First-principles data

DD-PBE0 on HSE06 geometries run on diamond cubic elemental silicon, substitutional beryllium impurity, charge state -1, total spin 1/2, approximate point group C3v (remark: probably depends on the cell's size) finished: total beryllium spin population = 0.10 electrons, total silicon spin population = 0.90 electrons